According to DFT-PBEsol, LaB₂C₆ (P6/mmm, no. 191) has a volume of 12 Å³ per atom.